crystal & symmetry & system & functional & calculated widest gap near the Fermi level [eV] & calculated gap between filled and empty levels [eV] \\
\hline
trigonal Bi₂InSb₃Te₉ & P3m1, trigonal & - & HSE06+D3(BJ) & 0.435 & 0.435 \\
Ge₄SSe₃ & - & sheet & DFT (LDA) & 0.979 & 0.979 \\